At the ωB97X-D3(BJ) level, the association complex formed by SiH$_3$OCH$_3$ and AlH$_3$ in the gas phase before they exchange ligands to yield SiH$_4$ and AlH$_2$(CH$_3$O) (spin singlet) shows an Al–O distance (bond formed in the reaction) of 1.96 angstrom and a MBO of the Al–O bond that forms in the reaction of 0.44.